Relaxed structures from a DFT study of randomly placed Co atoms on Cu sites in CuAl2 (I4/mcm); 2.9 per 100 lattice sites, or 9% of the Cu sites

They can include metastable forms, forms that only their symmetry keeps from distorting, and reference structures, such as a clean host or a free molecule. Many lattices were held, and may come from another functional. Learned potentials proposed many of the starting structures, and made any amorphous part.

A periodic cell (140 Al, 6 Co and 64 Cu atoms), relaxed in PBEsol with the lattice free:
210
Lattice="-11.9849 -5.9682 4.7464 -6.0184 11.9525 -4.7908 -3.0389 -9.0016 -12.0325" pbc="T T T"
Cu -9.036 2.942 -15.601
Al -8.033 -0.954 -14.403
Al -10.011 0.912 -14.41
Cu -9.019 -3.037 -13.246
Cu -12.059 -0.03 -13.239
Cu -9.033 2.962 -13.209
Al -14.078 -5.065 -12.071
Al -17.089 -3.955 -12.09
Al -11.072 -3.967 -12.061
Al -6.967 -2.019 -12.088
Al -15.993 -0.986 -12.053
Al -8.031 0.883 -12.074
Al -14.137 0.98 -12.076
Al -3.986 -6.954 -11.976
Al -8.07 -5.045 -12.005
Al -5.088 -3.976 -12
Al -19.001 -2.058 -12.041
Al -12.996 -2.081 -12.041
Al -10.003 -0.98 -12.034
Al -11.083 2.017 -12.017
Al -9.984 4.996 -12.007
Cu -9.066 -8.979 -10.872
Cu -18.035 -5.998 -10.91
Cu -12.013 -6.029 -10.88
Cu -6.051 -6.023 -10.813
Cu -15.028 -3.057 -10.847
Cu -9.014 -2.996 -10.835
Cu -12.066 -0.02 -10.849
Cu -6.037 -0.034 -10.821
Cu -9.002 2.922 -10.813
Al -13.009 -9.948 -9.67
Al -17.075 -2.054 -9.667
Al -11.076 -2.058 -9.652
Al -14.088 -0.986 -9.657
Al -9.967 -10.961 -9.624
Al -7.063 -9.913 -9.617
Al -5.069 -8.06 -9.606
Al -17.117 -7.979 -9.65
Al -11.051 -8.02 -9.579
Al -8.111 -7.011 -9.598
Al -14.001 -6.926 -9.625
Al -16.044 -5.097 -9.643
Al -10.036 -5.071 -9.621
Al -3.987 -5.035 -9.625
Al -18.949 -4.014 -9.638
Al -12.944 -4.027 -9.628
Al -6.986 -3.969 -9.628
Al -5.107 -2.012 -9.569
Al -8.021 -0.946 -9.571
Al -15.992 0.931 -9.639
Al -9.998 0.913 -9.638
Al -12.997 2.02 -9.628
Al -6.957 1.951 -9.56
Al -11.065 3.912 -9.635
Al -8.084 5.001 -9.618
Cu -12.051 -11.996 -8.476
Cu -15.053 -9.01 -8.481
Co -18.033 -6.003 -8.484
Co -12.016 -6.008 -8.465
Cu -15.023 -3.021 -8.465
Cu -18.035 -0.008 -8.463
Co -9.031 -8.996 -8.446
Cu -6.02 -6.013 -8.427
Cu -9.026 -3.01 -8.442
Cu -12.046 -0.021 -8.443
Co -6.032 -0.032 -8.413
Cu -15.029 2.972 -8.431
Cu -9.027 2.96 -8.422
Cu -6.036 5.959 -8.404
Al -14.069 -11.009 -7.273
Al -11.022 -9.909 -7.298
Al -7.051 -8.076 -7.278
Al -12.958 -7.984 -7.309
Al -10.006 -6.978 -7.331
Al -16.041 -6.914 -7.334
Al -13.995 -5.094 -7.312
Al -17.096 -4.027 -7.329
Al -11.094 -4.027 -7.301
Al -18.972 -2.054 -7.258
Al -12.983 -2.074 -7.254
Al -6.947 -2.001 -7.253
Al -15.983 -0.986 -7.266
Al -5.102 1.953 -7.256
Al -8.069 -5.051 -7.234
Al -2.075 -5.039 -7.216
Al -5.069 -3.962 -7.222
Al -9.989 -0.964 -7.244
Al -4.041 -0.935 -7.247
Al -14.086 0.934 -7.223
Al -8.005 0.891 -7.24
Al -17.08 2.037 -7.233
Al -11.072 2.016 -7.231
Al -12.98 3.922 -7.215
Al -6.973 3.92 -7.207
Al -9.965 5.009 -7.225
Al -8.061 6.918 -7.198
Cu -12.01 -11.951 -6.076
Cu -15.035 -8.933 -6.086
Cu -15.048 -3.075 -6.079
Cu -9.019 -2.999 -6.056
Cu -18.021 -0.015 -6.062
Cu -9.039 -8.963 -6.027
Cu -11.993 -6.01 -6.042
Cu -6.022 -6.02 -6.04
Cu -3.018 -2.961 -6.019
Cu -12.029 -0.026 -6.038
Cu -5.996 -0.008 -5.981
Cu -9.011 2.949 -6.034
Cu -15.049 2.997 -6.027
Cu -6.001 5.94 -5.993
Cu -12.009 5.974 -6.034
Cu -8.991 8.975 -6.009
Al -14.066 -12.912 -4.871
Al -12.98 -9.915 -4.888
Al -14.059 -6.935 -4.869
Al -9.961 -5.03 -4.855
Al -12.977 -3.953 -4.879
Al -6.961 -3.945 -4.857
Al -17.068 -2.061 -4.881
Al -14.077 -0.978 -4.873
Al -18.969 2.034 -4.864
Al -11.061 -8.03 -4.823
Al -8.055 -6.941 -4.827
Al -16.035 -5.081 -4.818
Al -3.963 -5.038 -4.842
Al -11.061 -2.059 -4.842
Al -5.045 -2.049 -4.798
Al -8.06 -0.97 -4.815
Al -15.976 0.942 -4.845
Al -9.975 0.93 -4.838
Al -12.98 2.035 -4.84
Al -6.97 2.039 -4.806
Al -11.059 3.928 -4.837
Al -4.989 3.9 -4.761
Al -14.07 5.041 -4.837
Al -8.059 5.018 -4.817
Al -9.961 6.93 -4.821
Al -6.97 8.009 -4.798
Al -3.943 1.005 -4.75
Cu -15.011 -8.977 -3.675
Cu -12 -5.978 -3.657
Cu -15.018 -3 -3.673
Cu -6 -5.993 -3.637
Cu -9.006 -2.999 -3.638
Cu -2.998 -3.005 -3.617
Cu -12.024 -0.006 -3.637
Cu -6.017 -0.009 -3.611
Cu -15.021 2.988 -3.641
Cu -9.021 2.978 -3.629
Co -3.01 2.994 -3.596
Cu -12.01 5.977 -3.633
Cu -6 5.993 -3.594
Cu -9.023 8.979 -3.593
Al -12.976 -8.01 -2.471
Al -14.052 -5.035 -2.489
Al -11.053 -3.928 -2.452
Al -12.98 -2.045 -2.465
Al -15.972 -0.968 -2.474
Al -2.018 0.981 -2.473
Al -17.072 2.035 -2.453
Al -16.033 5.074 -2.485
Al -9.962 -6.928 -2.437
Al -8.047 -5.034 -2.441
Al -5.036 -3.942 -2.431
Al -6.963 -2.051 -2.423
Al -0.929 -1.969 -2.439
Al -9.977 -0.961 -2.421
Al -3.95 -0.95 -2.413
Al -14.068 0.947 -2.445
Al -8.064 0.935 -2.432
Al -11.068 2.026 -2.43
Al -4.986 2.067 -2.441
Al -12.974 3.944 -2.445
Al -6.966 3.933 -2.424
Al -9.955 5.03 -2.434
Al -3.916 4.966 -2.433
Al -14.042 6.933 -2.422
Al -8.043 6.931 -2.4
Al -11.069 8.018 -2.419
Cu -12.023 -5.949 -1.274
Cu -15.008 -3.022 -1.286
Cu -15.028 3.019 -1.259
Cu -9.015 -3.016 -1.224
Cu -12.045 -0.022 -1.228
Cu -5.991 0.014 -1.23
Cu -9.008 2.98 -1.233
Cu -2.986 2.959 -1.174
Cu -11.999 5.973 -1.227
Al -15.951 0.953 -0.075
Al -12.964 2.043 -0.064
Al -6.942 2.053 -0.065
Al -11.086 -7.946 -0.01
Al -13.991 -6.892 -0.014
Al -10.029 -5.042 0
Al -12.986 -3.95 0.025
Al -6.946 -3.927 -0.033
Al -11.055 -2.038 -0.028
Al -5.034 -2.031 -0.036
Al -14.08 -1.017 -0.009
Al -8.053 -0.947 -0.043
Al -2.047 -0.948 0.019
Al -9.972 0.946 -0.043
Al -3.958 0.946 -0.002
Al -17.052 3.954 -0.047
Co -12 -5.965 1.151
Cu -8.971 -2.97 1.177
Cu -12.008 0.049 1.177
Al -11.07 -3.978 2.32
Al -13.01 -2.047 2.316
Cu -12.006 -5.945 3.576

A periodic cell (140 Al, 6 Co and 64 Cu atoms), relaxed in PBEsol with the lattice free:
210
Lattice="-2.9783 -3.0623 -12.047 -2.9958 -15.0163 2.3407 -14.8953 3.0002 2.4258" pbc="T T T"
Cu -5.937 -6.1 -10.849
Cu -8.937 -3.075 -10.84
Cu -2.983 -3.056 -10.843
Al -6.979 -16.002 -9.66
Al -8.037 -13.092 -9.651
Al -9.889 -11.114 -9.704
Al -6.919 -10.02 -9.679
Al -11.011 -8.052 -9.695
Al -7.986 -7.024 -9.659
Al -9.944 -5.143 -9.686
Al -12.833 -4.08 -9.683
Al -4.956 -8.144 -9.623
Al -3.921 -5.085 -9.647
Al -6.9 -4.03 -9.648
Al -10.98 -2.105 -9.604
Al -13.956 -1.019 -9.596
Co -8.952 -15.075 -8.489
Cu -11.925 -12.072 -8.507
Cu -5.975 -12.062 -8.478
Cu -14.901 -9.009 -8.468
Cu -8.966 -9.048 -8.472
Cu -17.884 -6.067 -8.482
Cu -5.957 -6.058 -8.452
Cu -8.932 -3.055 -8.455
Cu -11.918 -6.055 -8.416
Cu -14.892 -3.086 -8.427
Cu -3.002 -3.015 -8.441
Al -8.048 -17.045 -7.321
Al -10.921 -16.006 -7.335
Al -18.844 -14.113 -7.254
Al -12.87 -14.128 -7.288
Al -6.987 -14.137 -7.314
Al -9.858 -13.083 -7.349
Al -13.956 -11.088 -7.323
Al -8.008 -11.096 -7.268
Al -16.946 -10.007 -7.261
Al -10.982 -10.016 -7.314
Al -4.959 -9.979 -7.302
Al -6.917 -8.116 -7.253
Al -3.888 -7.08 -7.289
Al -15.838 -13.004 -7.222
Al -19.92 -11.12 -7.246
Al -12.873 -8.096 -7.238
Al -18.803 -8.046 -7.205
Al -15.905 -6.98 -7.219
Al -9.876 -7.01 -7.234
Al -13.947 -5.097 -7.213
Al -7.985 -5.099 -7.249
Al -16.968 -4.072 -7.2
Al -10.966 -4.005 -7.225
Al -5.024 -4.002 -7.249
Al -12.863 -2.086 -7.206
Al -6.913 -2.077 -7.204
Al -15.845 -1.005 -7.222
Al -9.864 -1.003 -7.227
Cu -11.914 -12.073 -6.133
Cu -5.968 -12.056 -6.092
Cu -14.886 -9.072 -6.059
Cu -8.97 -9.08 -6.051
Cu -5.931 -6.074 -6.051
Cu -14.897 -15.053 -6.05
Cu -8.984 -15.042 -6.04
Cu -17.886 -12.066 -6.05
Co -17.874 -6.057 -6.039
Cu -11.911 -6.051 -6.027
Cu -8.935 -3.054 -6.037
Cu -14.9 -3.04 -6.03
Cu -2.993 -3.03 -6.03
Cu -11.892 -0.024 -5.991
Al -6.934 -15.995 -4.862
Al -5.028 -14.087 -4.879
Al -19.923 -13.003 -4.857
Al -8.004 -12.994 -4.867
Al -15.865 -11.093 -4.868
Al -12.854 -10.084 -4.858
Al -6.92 -10.007 -4.873
Al -16.96 -8.041 -4.895
Al -7.993 -7.018 -4.852
Al -15.903 -5.13 -4.873
Al -6.896 -4.001 -4.852
Al -16.941 -14.102 -4.841
Al -11.023 -14.016 -4.824
Al -13.904 -12.972 -4.836
Al -9.97 -11.125 -4.837
Al -3.943 -11.104 -4.849
Al -18.827 -10.011 -4.845
Al -10.994 -8.101 -4.831
Al -5.014 -8.1 -4.824
Al -13.951 -7.009 -4.842
Al -9.877 -5.1 -4.827
Al -3.922 -5.082 -4.835
Al -12.866 -4 -4.815
Al -16.945 -2.075 -4.823
Al -10.972 -2.083 -4.83
Al -5.022 -2.055 -4.798
Al -13.955 -0.989 -4.814
Al -8.025 -0.979 -4.817
Al -15.844 0.929 -4.801
Cu -8.976 -15.021 -3.652
Co -11.954 -12.029 -3.694
Cu -5.977 -12.041 -3.675
Cu -14.908 -9.055 -3.675
Cu -17.88 -12.029 -3.638
Cu -8.964 -9.058 -3.649
Cu -2.973 -9.047 -3.64
Cu -17.857 -6.071 -3.594
Cu -11.935 -6.06 -3.62
Cu -5.96 -6.037 -3.638
Cu -14.913 -3.06 -3.636
Cu -8.938 -3.039 -3.63
Cu -2.979 -3.013 -3.626
Cu -11.9 -0.027 -3.609
Al -5.027 -15.989 -2.483
Al -6.933 -14.077 -2.464
Al -12.832 -13.947 -2.454
Al -15.851 -12.992 -2.456
Al -3.931 -12.982 -2.483
Al -8.01 -11.103 -2.47
Al -11.05 -10.109 -2.456
Al -5.02 -9.988 -2.458
Al -2.043 -5.062 -2.451
Al -10.031 -12.925 -2.448
Al -13.874 -11.077 -2.413
Al -16.859 -9.977 -2.405
Al -12.918 -8.109 -2.397
Al -6.921 -8.078 -2.44
Al -15.804 -7.072 -2.381
Al -9.899 -7.007 -2.437
Al -3.931 -6.992 -2.423
Al -13.959 -5.08 -2.426
Al -7.998 -5.08 -2.447
Al -16.925 -4.004 -2.408
Al -10.978 -3.989 -2.441
Al -5.033 -3.968 -2.424
Al -12.866 -2.064 -2.414
Al -6.913 -2.035 -2.423
Al -0.944 -2.049 -2.408
Al -15.83 -0.973 -2.424
Al -9.871 -0.978 -2.428
Al -3.941 -0.957 -2.4
Al -13.928 0.937 -2.39
Cu -8.976 -15.011 -1.262
Cu -5.965 -12.033 -1.271
Cu -8.967 -9.051 -1.262
Cu -17.886 -12.044 -1.244
Co -11.94 -12.035 -1.209
Co -14.884 -9.057 -1.241
Cu -2.971 -9.047 -1.241
Cu -11.896 -6.011 -1.218
Cu -5.98 -6.01 -1.227
Cu -14.897 -3.018 -1.222
Cu -8.935 -3.02 -1.242
Cu -2.992 -3.015 -1.216
Cu -11.878 -0.022 -1.198
Cu -5.986 0.014 -1.186
Al -5.027 -14.075 -0.081
Al -11.02 -14 -0.063
Al -13.901 -12.978 -0.065
Al -8.012 -12.977 -0.068
Al -9.981 -11.096 -0.071
Al -3.932 -11.062 -0.062
Al -15.809 -11.032 -0.079
Al -12.903 -10.027 -0.102
Al -6.917 -9.981 -0.078
Al -16.858 -8.119 -0.052
Al -13.975 -7.06 -0.073
Al -2.049 -6.986 -0.05
Al -10.978 -8.072 -0.032
Al -5.016 -8.067 -0.026
Al -8.011 -6.997 -0.046
Al -15.829 -5.079 -0.014
Al -3.938 -5.061 -0.016
Al -9.851 -5.005 0.022
Al -12.859 -3.965 -0.037
Al -0.95 -3.962 -0.044
Al -6.961 -3.937 0.022
Al -10.911 -2.084 0.037
Al -5.008 -2.046 -0.006
Al -13.945 -0.96 -0.025
Al -8.028 -1.025 0.036
Al -2.043 -0.968 -0.006
Al -9.88 0.953 0.059
Cu -17.866 -12.017 1.149
Cu -5.971 -12.024 1.119
Cu -8.947 -9.074 1.145
Cu -11.952 -12.002 1.211
Cu -14.873 -9.044 1.197
Cu -2.989 -9.019 1.187
Cu -11.941 -6.025 1.168
Cu -5.973 -6.013 1.173
Cu -14.904 -3.016 1.178
Co -8.942 -3.013 1.193
Cu -11.927 0.001 1.214
Al -15.86 -12.989 2.349
Al -9.888 -6.969 2.342
Al -10.917 -3.925 2.344
Al -6.888 -14.01 2.386
Al -9.908 -12.974 2.392
Al -13.974 -11.065 2.432
Al -7.948 -11.104 2.376
Al -16.939 -9.979 2.386
Al -10.993 -9.958 2.37
Al -12.874 -8.034 2.399
Al -15.851 -6.974 2.407
Al -13.952 -5.054 2.363
Al -12.872 -2.043 2.384
Al -13.948 0.961 2.425
Cu -17.902 -12.002 3.566
Cu -11.937 -12 3.596
Cu -14.903 -9.006 3.592

A periodic cell (140 Al, 6 Co and 64 Cu atoms), relaxed in PBEsol with the lattice free:
210
Lattice="12.0238 -6.0136 -0.0072 -2.9771 -8.9479 11.9999 -2.9729 -8.9687 -12.0145" pbc="T T T"
Cu 9.022 -14.961 -10.83
Al 2.074 -11.036 -9.651
Al 7.005 -14.024 -9.597
Al 3.994 -12.925 -9.596
Al -0.942 -9.922 -9.649
Cu 0.036 -11.965 -8.455
Cu 3.038 -14.946 -8.409
Cu 6.039 -11.982 -8.402
Cu -2.96 -8.981 -8.41
Cu 3.002 -9.013 -8.405
Al -0.918 -8.031 -7.252
Al 7.012 -15.915 -7.218
Al 5.089 -14.017 -7.195
Al -0.874 -13.939 -7.177
Al 2.018 -12.885 -7.178
Al 8.096 -12.941 -7.204
Al -1.946 -11.051 -7.181
Al 3.993 -11.026 -7.187
Al 0.95 -9.999 -7.167
Al 6.99 -9.928 -7.199
Cu 0.024 -5.979 -6.067
Cu 6.07 -17.972 -6.007
Cu 3.043 -14.965 -6.018
Co 0.024 -11.981 -6.009
Cu 6.052 -11.972 -6.005
Cu -2.952 -8.953 -6.014
Cu 2.999 -8.97 -5.999
Al -0.892 -9.999 -4.872
Al 7.093 -20.014 -4.767
Al 2.088 -16.999 -4.809
Al 8.106 -17.01 -4.826
Al -0.959 -15.869 -4.763
Al 5.101 -15.912 -4.811
Al 7.026 -14.018 -4.825
Al 0.968 -13.946 -4.848
Al -1.977 -12.929 -4.81
Al 3.991 -12.904 -4.808
Al 2.012 -11.05 -4.846
Al 8.094 -11.049 -4.795
Al 5.065 -9.934 -4.799
Al 0.935 -7.969 -4.778
Al 6.996 -8.048 -4.796
Al -1.953 -6.903 -4.803
Al 3.973 -6.937 -4.805
Al -0.913 -4.015 -4.776
Cu 6.066 -17.943 -3.604
Co -2.942 -14.918 -3.623
Cu 3.031 -14.946 -3.625
Cu 0.016 -11.951 -3.577
Cu 6.055 -11.994 -3.601
Cu -2.927 -8.958 -3.641
Cu 3.006 -8.986 -3.61
Cu 9.051 -9.012 -3.6
Co 0.002 -6.009 -3.646
Al -2.029 -16.92 -2.456
Al -4.942 -15.822 -2.46
Al -3.862 -12.944 -2.46
Al 5.053 -20.016 -2.377
Al 2.127 -18.946 -2.384
Al 4.019 -16.992 -2.424
Al 0.997 -15.897 -2.425
Al 7.083 -15.877 -2.383
Al -0.976 -14.029 -2.441
Al 5.094 -14.028 -2.413
Al 8.123 -12.982 -2.38
Al 2.071 -12.918 -2.397
Al 10.112 -11.104 -2.417
Al 3.992 -11.015 -2.411
Al -2.029 -10.916 -2.355
Al 0.977 -9.923 -2.398
Al 6.998 -9.941 -2.411
Al 5.068 -8.039 -2.416
Al 11.096 -8.044 -2.41
Al -0.931 -7.931 -2.371
Al 8.085 -6.959 -2.411
Al 1.925 -6.889 -2.412
Al 3.968 -5.074 -2.411
Al 0.893 -4.071 -2.416
Co 3.061 -20.923 -1.215
Cu 6.09 -17.955 -1.229
Cu 0.026 -17.931 -1.227
Cu 3.037 -14.959 -1.218
Cu -2.955 -14.944 -1.188
Cu 0.023 -11.985 -1.21
Cu 6.038 -11.973 -1.209
Cu 3.019 -8.96 -1.22
Cu 9.052 -9.014 -1.218
Co -2.951 -8.945 -1.219
Co 0.014 -5.982 -1.159
Cu 6.028 -6.005 -1.207
Cu 2.974 -3.017 -1.219
Al 5.049 -21.848 -0.057
Al 1.072 -20.009 -0.053
Al 3.989 -18.939 -0.064
Al 8.138 -16.933 -0.066
Al 7.086 -14.047 -0.058
Al -1.987 -6.959 -0.072
Al 7.023 -19.984 -0.015
Al -2.002 -18.887 -0.04
Al -3.92 -16.977 -0.001
Al 2.097 -17 -0.017
Al -0.907 -15.903 -0.009
Al 5.098 -15.902 -0.027
Al 0.999 -13.996 -0.006
Al -2.017 -12.894 0.006
Al 3.989 -12.913 -0.016
Al 2.074 -11.007 -0.009
Al 8.094 -11.042 -0.007
Al -0.977 -9.873 -0.043
Al 5.076 -9.93 -0.017
Al 0.962 -7.961 -0.032
Al 7 -8.035 -0.012
Al 9.97 -6.958 -0.018
Al 3.985 -6.929 -0.01
Al 1.989 -5.074 -0.041
Al 8.103 -4.992 -0.041
Al -0.923 -4.018 -0.031
Al 5.041 -3.951 -0.028
Al 0.937 -2.036 -0.017
Cu 3.068 -20.92 1.219
Cu 0.056 -17.962 1.171
Cu 6.061 -17.938 1.16
Cu 3.047 -14.958 1.188
Cu -2.958 -14.937 1.184
Cu 6.051 -11.996 1.179
Cu 0.025 -11.93 1.184
Cu 3.022 -8.961 1.179
Cu 9.049 -9.007 1.179
Cu -2.957 -8.94 1.22
Cu -0.003 -5.999 1.248
Cu 6.046 -5.977 1.191
Cu 2.983 -3.019 1.173
Al 5.109 -19.963 2.399
Al 2.085 -18.883 2.407
Al -1.99 -16.992 2.374
Al 4.017 -17.001 2.374
Al -5.021 -15.869 2.372
Al 0.996 -15.918 2.385
Al 7.009 -15.907 2.394
Al -0.898 -13.997 2.379
Al 5.091 -14.016 2.383
Al -3.924 -12.879 2.369
Al 2.087 -12.907 2.386
Al 8.084 -12.93 2.402
Al -2.005 -10.996 2.414
Al 3.996 -11.007 2.383
Al 9.988 -11.028 2.412
Al 0.992 -9.913 2.384
Al 6.981 -9.928 2.376
Al -0.927 -8.019 2.446
Al 5.077 -8.027 2.391
Al 11.067 -8.043 2.386
Al 8.065 -6.952 2.384
Al 2.077 -6.93 2.418
Al 3.983 -5.036 2.368
Al 0.954 -3.932 2.393
Cu 6.06 -17.937 3.585
Cu 3.038 -14.958 3.588
Cu -2.956 -14.939 3.567
Cu 0.046 -11.956 3.593
Cu 6.034 -11.975 3.583
Cu -2.972 -8.952 3.61
Cu 3.026 -8.974 3.595
Cu 9.026 -8.979 3.594
Cu 0.036 -5.956 3.619
Al 7.02 -19.982 4.752
Al 2.078 -16.996 4.796
Al 8.102 -17 4.809
Al -0.907 -15.903 4.758
Al 5.093 -15.912 4.794
Al 0.997 -13.993 4.8
Al 7.003 -14.012 4.798
Al -2.008 -12.888 4.755
Al 3.987 -12.912 4.779
Al 2.075 -11.012 4.808
Al 8.079 -11.016 4.779
Al -0.928 -9.91 4.817
Al 5.064 -9.922 4.781
Al 0.994 -8.015 4.8
Al 6.988 -8.032 4.803
Al -2.035 -6.912 4.818
Al 3.967 -6.941 4.791
Al -0.956 -3.914 4.803
Cu 6.081 -17.961 6.001
Cu 3.044 -14.957 5.99
Cu 0.011 -11.973 6.003
Cu 6.035 -11.958 5.984
Cu 3.011 -8.959 6.01
Cu -2.959 -8.941 6.018
Cu 0.02 -5.977 5.976
Al 7.006 -15.907 7.205
Al -0.985 -14.031 7.224
Al 5.087 -14.006 7.177
Al 2.067 -12.911 7.205
Al 8.089 -12.906 7.181
Al -2.028 -10.989 7.212
Al 3.981 -11.011 7.18
Al 0.965 -9.925 7.204
Al 6.996 -9.914 7.187
Al -0.897 -7.95 7.257
Cu 3.06 -14.931 8.398
Cu 9.025 -14.939 8.405
Cu 0.004 -11.974 8.401
Cu 6.036 -11.96 8.364
Cu 3.038 -8.99 8.406
Al 6.97 -13.936 9.633
Al 4.05 -12.875 9.636
Al 2.059 -11.022 9.592
Al -0.938 -9.914 9.594
Cu -2.968 -8.92 10.793
